DFT results

compound  space group  method  result
SrFe(PO₄)₂  P1̄, triclinic  r2SCAN+U  elastic tensor component C44 35.5 GPa; elastic tensor component C55 40.2 GPa; elastic tensor component C66 19.3 GPa; elastic tensor component C14 10.2 GPa; elastic tensor component C15 15.0 GPa; elastic tensor component C16 6.1 GPa
Sc₄Ni₃Cu  P4/mmm, tetragonal  r²SCAN  elastic tensor component C11 170 GPa; elastic tensor component C12 89.2 GPa; elastic tensor component C13 75.4 GPa; elastic tensor component C33 180 GPa; elastic tensor component C44 48.8 GPa; elastic tensor component C66 49.9 GPa
CaFe4As3  Pnma  r²SCAN  elastic tensor component C11 114 GPa; elastic tensor component C12 46.1 GPa; elastic tensor component C13 38.9 GPa; elastic tensor component C22 138 GPa; elastic tensor component C23 49.9 GPa; elastic tensor component C33 150 GPa
HfTi₂Se₄  C2/m, monoclinic  r²SCAN  elastic tensor component C46 10.3 GPa